NdIr2Ge2 (P4/nmm): theory against experiment

Lattice constant c: calculated: PBEsol 10.07 Å | expt.: 10.032 Å (CaBe2Ge2 type)
Lattice constant a: calculated: PBEsol 4.199 Å | expt.: 4.222 Å (CaBe2Ge2 type)